Simulation summary

Compound  Case  Theory  Remark  per-cell infrared absorption intensity for light polarized normal to the surface [km/mol]
clean α-quartz SiO₂(0001), its surface capped by siloxane (Si-O-Si) bridges  band of the antisymmetric C-H stretch of CH3 bonded to N (the higher in wavenumber of 2 such; one mode per cell) at the reacting site after the step SiMe3(NMe2) → SiMe3* + NMe2*, 1.4 nm² surface cell  PBEsol  not checked against measurements; the product may have lower forms  0.4
clean Si(111) surface in its 2×2 reconstruction with adatoms  band of the rock of SiH3 bonded to Si (4 modes per cell) at the reacting site after the step Si2H6(g) → SiH3* + SiH3* (at an adatom and the nearest rest atom (bare Si and bare Si)), 1.5 nm² surface cell  rev-vdW-DF2  not checked against measurements; the product may have lower forms  0.0